| Crystal | Case | Method | Remark | (+2/0) charge transition level above the VBM of amorphous Al2O3 [eV] |
|---|---|---|---|---|
| V_O near the a-Al2O3/a-SiO2 interface | z = 0.5 Å into amorphous Al2O3, with z = 0 at interface 2 | r2SCAN | one site in one model; includes a wider rearrangement of the stack; a lower structure may be missing; the same calculation in HSE06 missed its lab check | 2.62 |